Simulation summary

Within HSE06, a substitutional Rh impurity at the Hf site in monoclinic hafnium(IV) oxide (P21/c, No. 14) (charge 0, spin 1/2, about C1 symmetry, nucleus: Hf with 7 O at 2.04 to 2.25 Å, 3.85 Å from the atom with the most spin) (remark: hardly checked against measurements for such a metal; the isotropic part lacks core polarization) is found to have a ¹⁷⁷Hf HFC principal value Aii (lowest in magnitude) of 3.92 MHz, a principal component of A(¹⁷⁷Hf) with the second-largest magnitude of 4.24 MHz and a principal component of A(¹⁷⁷Hf) with the largest absolute value of 7.44 MHz.